* the reaction Si3H8* → SiH3SiH2* + SiH3* on Ni/Si-terminated NiSi(111) precovered with 1.3 iPr-amd per nm², 1.54 nm² cell, iPr-amd: N,N'-diisopropylacetamidinate: rev-vdW-DF2 (remark: not checked against measurements; an adsorbed state may be short-lived; only a state on top of the layer, and a chemisorbed one may have been missed; it may split as it lands) energy of reaction with all species adsorbed separately -1.45 eV
* gaseous AlMe(NEt2), name: (diethylamido)(methyl)aluminium: binary-encounter-Bethe (BEB) theory on G0W0 levels//ωB97X-D3(BJ) (remark: not checked against measurements) electron impact energy at maximum σ_ion 68 eV
* in-diffusion of N at ferromagnetic Co(0001), N overlayer of areal density 4.2 nm⁻² (2 atoms per cell), most weakly held atom penetrating from its optimal site on the surface to its optimal site no more than 2.15 Å beneath it, remainder left adsorbed: RPBE + harmonic transition-state theory on rescaled rev-vdW-DF2 geometries and vibrations (remark: not checked against measurements; a lower route may have been missed) log10 of the rate coefficient in 1/s at 200 °C -2.1, log10 of the rate coefficient in 1/s at 300 °C 0.5, log10 of the rate coefficient in 1/s at 400 °C 2.4
* AlN, Os atom occupying an Al lattice site, charge 0, spin 1/2, about Cs symmetry, nucleus: N with 3 Al at 1.86 to 1.88 Å and 1 Os at 2.00 Å, 2.0 Å from the atom with the most spin: HSE06 smallest-magnitude principal value of the ¹⁴N hyperfine tensor 0.51 MHz, ¹⁴N principal hyperfine coupling constant (middle by magnitude) -0.73 MHz, principal ¹⁴N hyperfine coupling constant of largest magnitude 9.10 MHz, core-polarization contribution to the ¹⁴N isotropic hyperfine coupling constant -1.27 MHz
* β-Si3N4(0001) with 6.0 NH2 and 6.0 NH per nm², etch step (*N)SiF3 + PF3(g) → *N(PF2) + SiF4(g) (PF3 breaking the last Si-N back bond; once the site has reacted with 2 HF), 1.50 nm² cell: transition-state theory on rev-vdW-DF2//r2SCAN+rVV10 (remark: r2SCAN+rVV10 missed its lab check on barriers) log₁₀[r(1 Torr, 25 °C)/s⁻¹] for reaction from the gas phase (r per free site) -24.8, log₁₀[r(1 Torr, 250 °C)/s⁻¹] for reaction from the gas phase (r per free site) -13.9, log₁₀[r(1 Torr, 600 °C)/s⁻¹] for reaction from the gas phase (r per free site) -7.9, log10 of the rate constant in s⁻¹ for reaction from the adsorbed state at 25 °C -18.1, log10 of the rate constant in s⁻¹ for reaction from the adsorbed state at 250 °C -5.7, log10 of the rate constant in s⁻¹ for reaction from the adsorbed state at 600 °C 1.0
* clean Al(110) surface after addition of 1.1 O/nm², recoil ejection of Al from the surface, outward kick perpendicular to the surface on the Al atom (6 Al-Al plus 1 Al-O surface bonds, 0.43 Å below the top atom), 0.90 nm² supercell at 0 K, one trajectory after 5.551 eV recoil: r2SCAN molecular dynamics magnetization integrated over the atomic spheres of the Al at 73.67 fs 0.00 μB, magnetization integrated over the atomic spheres of the Al at 91.44 fs 0.10 μB, magnetization integrated over the atomic spheres of the Al at 112.44 fs 0.11 μB
* 4H-SiC (P63mc), interstitial C next to interstitial O, net spin 1 μB at charge +1 and 0 μB at charge 0: HISS (remark: such values missed their lab check) emission linewidth at 0 K for electron capture by the +1 charge state 0.28 eV, PL FWHM (0 K, hole capture, initial charge 0) 0.52 eV
* the gas-phase oxidative addition Pt(CH2CHCH2)2 + SiH4 → PtH(CH2CHCH2)2(SiH3): ωB97X-D3(BJ) molar activation entropy from infinitely separated reactants along the singlet reaction path at 1 bar and 298 K -136.9 J/(mol K), ΔZPVE from the separated reactants to the singlet TS 5.5 kJ/mol
* Ru-site B in amorphous Ru72B28, sample mean, one value per site: r²SCAN (remark: not checked against measurements; a learned potential made the glass; sites were chosen for an easy hop of the host's atom) migration energy for exchange with a neighbouring Ru vacancy 1.02 eV
* the reaction Ru(CH2CHCHCH2)(PhEt)* + O* → Ru(cyclo[C(CHCH3)CHCHCHCHCH])(CH2CHCHCH2)* + OH* on Ru(0001) precovered with 7.5 O per nm², 1.59 nm² cell, PhEt: ethylbenzene: optB88-vdW//rev-vdW-DF2 (remark: the same calculation in rev-vdW-DF2 missed its lab check on clean surfaces' barriers; an adsorbate's ring lies on the surface, and has nearly left its metal; an adsorbed state may be short-lived; the barrier may be far too high, as the path may not begin at the reactant's lowest pose; the barrier may be too low, as DFT didn't follow the whole path) reaction barrier referenced to the separately adsorbed reactants 1.22 eV
* third transition state in the aqueous oxidation of the Si-Si bond of SiH2(NH2)-SiH3 (a cluster model of silicon-rich nitride) by HO2⁻, 3 further explicit waters, etchant at 1 mol/L, multistep oxidation; at this point: Si-O forms, Si-Si breaks and O-O breaks: B3LYP-D4/C-PCM Si–Si(leaving group) distance 2.457 Å, unsigned wavenumber of the imaginary mode 510 cm-1
* C-type Y2O3, Zn atom occupying an Y lattice site, Y site with 6 O ligands, mean bond length 2.28 Å, net spin moment 2 μB when the charge is +1 and 1 μB when it is 0: r²SCAN (remark: the same atoms are lower as another defect; the host also self-traps holes; such energies were too low in their lab check) optical ionization energy (vertical) for hole detrapping from charge +1 0.88 eV
* ZnO, vacancy–Ag defect pair (V_{O}–Ag_{Zn}), charge +2, spin 1/2, about Cs symmetry, nucleus: O with 4 Zn at 1.90 to 2.08 Å, 3.02 Å from the atom with the most spin: HSE06 ¹⁷O isotropic hyperfine coupling constant -10.3 MHz, anisotropic ¹⁷O hyperfine coupling constant b (A∥ = a + 2b) -2.43 MHz, ¹⁷O quadrupolar coupling constant CQ -0.82 MHz, η_EFG 0.10, Voronoi atomic spin population ρ 0.015 electrons, PAW-sphere s spin population of the atom 0.001 electrons
* α-cristobalite SiO2(101) surface with 4.9 single silanol groups per nm², C atom (in C7H12HfNO2; bonded to H, 2 C and Hf; one of 5 alike) of the adsorbed product of the step O-Hf(C5H5)(NMe2)2* + H2O2 → O-Hf(C5H5)(NMe2)(OOH)* + HNMe2 (earlier: HfCp(NMe2)3 binds at O-H and loses NMe2 as HNMe2), at a coverage of 0.61/nm²: HSE06 ΔSCF on r2SCAN+rVV10 geometries (remark: not checked against measurements; the product may have lower forms) C 1s binding energy shift relative to C bonded to H, 2 C and Hf in gas-phase HfCp(NMe2)3 0.04 eV
* non-crystalline In–Ga–Zn oxide with [In]:[Ga]:[Zn] = 1:1:2, O atom (bonded to 1 In, 1 Ga and 2 Zn; 2.84 Å from the defect) at an O vacancy with one H 2.1 Å away (charge -1; as H on metal; the missing O was bonded to 2 Ga and 1 Zn; the metals nearest to the vacant site are Ga at 1.4 Å, Ga at 1.4 Å, Zn at 2.1 Å, In at 3.1 Å and Zn at 3.1 Å): HSE06 on r2SCAN geometries (remark: such values missed their lab check; a learned potential made the glass; metals trap two of the electrons, and in HSE06 such forms are almost never as stable as charge +1) C_Q(¹⁷O) -3.17 MHz
* amorphous In-Zn oxide (In:Zn = 2:1), O atom (bonded to 3 In and 1 Zn at 2.10 to 2.22 Å), defect-free, quenched sample 3: LAK on r2SCAN geometries (remark: such values missed their lab check; a learned potential made the glass) C_Q(¹⁷O) -2.13 MHz
* monoclinic HfO2 (P21/c), Al on Hf's site next to La on Hf's site, charge -1, spin 1/2, about C1 symmetry, nucleus: Hf with 7 O at 2.06 to 2.21 Å, 3.06 Å from the atom with the most spin: r2SCAN on HSE06 geometries (remark: this charge is never the stable one) Voronoi atomic spin population ρ -0.005 electrons
* cell of 16 SrO formula units in the NaCl structure with 2 Ba substituting for Sr, one quasi-random cell, stress-free, space group Fmmm, pseudocubic axes a ≤ b ≤ c: PBEsol (remark: the same calculation in r2SCAN+rVV10 missed its lab check) wavenumber of the soft transverse optical phonon polarised along a 168 cm-1, soft-mode frequency along the b axis 168 cm-1, soft-mode frequency ωs in the c direction 165 cm-1, proportion of the ionic dielectric response along a arising from the soft phonon 0.34, soft-mode fraction of the ionic dielectric constant along b 0.34, fraction of the c-axis ionic permittivity due to the soft mode 0.68
* free-standing (001) slab of monoclinic (P21/c) ZrO2 with 6 cation layers, 1 Al_Zr and 1 H_i in a bare 2×1 cell of 54 Å², dopants in the first cation layer: r2SCAN on r2SCAN+rVV10 geometries (remark: the same calculation in r2SCAN+rVV10 missed its lab check; includes a lasting rearrangement of the host) segregation energy relative to the film center (negative = favorable) -1.588 eV per Al
* IM2 (aqueous Ta–O cleavage by HF2⁻, TaO(OH)2-OTaO(OH)2 cluster model of Ta2O5), 3 further explicit waters, etchant at 1 mol/L, a path on which the metal first binds the new group; at this point: with the bond whole and a new group other than water on the metal: ωB97M-V/SMD//B3LYP-D4 new-bond Ta–F Wiberg index 0.58
* complex of RhHCl2 with SiCl(CH3)3 formed when RhCl3 and SiH(CH3)3 exchange ligands in the gas phase, S = 0: ωB97X-D3(BJ) r(Rh–Cl) of the scissile bond 2.43 Å, bond order (Mayer) of the Rh–Cl bond broken on going from reactants to products 0.43, r(Si–H) of the scissile bond 3.62 Å, bond order (Mayer) of the Si–H bond broken on going from reactants to products 0.00, Rh–H distance (bond formed in the reaction) 1.49 Å, Mayer bond order of the Rh–H bond formed in the reaction 0.96
* Ge(100)-(2×1), with one Cl on each dimer atom, one impact of a neutral 50 eV Ar atom, incident along the normal, aimed at a point 0.1 Å from the middle of the widest gap between the top atoms, on a line that passes 0.09 Å from Ge 2.6 Å below the top and 1.91 Å from Ge 4.0 Å below the top, slab at 0 K, depths below the host's highest atom, negative above it: r2SCAN molecular dynamics (remark: the slab is thin for this impact; one trajectory, not a mean) depth of the incident particle at 26.1 fs -0.60 Å, depth of the incident particle at 30.3 fs 0.05 Å, depth of the incident particle at 41.2 fs 1.37 Å, depth of the incident particle at 88.9 fs -0.47 Å, depth of the incident particle at 131 fs -2.33 Å, depth of the incident particle at 174.7 fs -4.26 Å
* AlAs, O atom occupying an As lattice site, charge +1, C3v symmetry, local vibrational mode: the highest of 5, 2-fold degenerate: r²SCAN (remark: the structure may be metastable in r2SCAN) change in harmonic vibrational frequency upon ¹⁸O labeling of the ¹⁶O atom of the defect -17.9 cm-1
* bilayer of BiTeCl (Cl-Bi-Te from the bottom) on BiTeCl (Te-Bi-Cl from the bottom) in AbC AcB stacking, site letters run upward through the stack, cations lowercase and anions uppercase: HSE06 on r2SCAN+rVV10 geometries (remark: not checked against measurements) V_top − V_bottom (mean electrostatic potential at each layer's atoms) -60.5 mV